Computed values

When a surface Zn atom (bonded to 3 O, and to Cl of the adsorbate; 0.1 Å below the adsorbate-free surface's top heavy atom) beside the adsorbed product of the step TiCl3* → TiCl2* + Cl* (earlier: TiCl4 dissociates at its bond to Cl) on bare wurtzite ZnO(10-10) (coverage 0.75 per nm²) is calculated with r2SCAN+rVV10 (remark: the product may have lower forms), the shortest bond length Zn-O is 1.91 Å, the longest bond length Zn-O is 1.97 Å and the bond length Zn-Cl (to the adsorbate) is 2.48 Å.